First-principles data

DFT (r2SCAN) run on Ce1 Ge3 Os1 [I4mm] finished: volume = 20 Å3/atom
r²SCAN shifted to the HSE06 gap run on NaBiPd2F8 [I422] finished: refractive index for 589 nm light polarised normal to the c axis = 1.74, c-axis refractive index at 589 nm = 1.83
DFT (r2SCAN) run on Sc1 Se2 Zr1 [Imm2] finished: interband ε_2 at 3 eV = 8.3, interband ε_2 at 5 eV = 9.4
DFT (r2SCAN) run on Ge1 Hf1 Pt2 [Cmcm] finished: first-neighbor distance r(Pt–Ge) = 2.49 angstrom, first-neighbor distance r(Hf–Ge) = 2.83 angstrom